First-principles data

According to r2SCAN+U+rVV10, K₂Mn₃Br₈ in R3̄m has a shear modulus of elasticity of 9 GPa and a modulus of elasticity in tension of 24 GPa.